HSE06-D3(BJ)//r²SCAN+rVV10 run on (101) surface of α-cristobalite SiO2 with a single-silanol density of 4.9 nm⁻², etch step (*O)GeF3 + HF(g) → *OH + GeF4(g) (HF breaking the last Ge-O back bond; once the site has reacted with 2 HF; Ge in place of the reacting Si atom; the site also has a dative bond to *OH), periodic slab with a lateral area of 1.63 nm² (remark: r2SCAN+rVV10 missed its lab check on barriers; the reference surface relaxed to a lower form; the saddle covers only part of the step) finished: forward barrier from the adsorbed state = 0.99 eV, ΔETS vs. isolated reactants = 0.49 eV, overall energy barrier (largest increase from any state to a subsequent one, including desorption) = 0.99 eV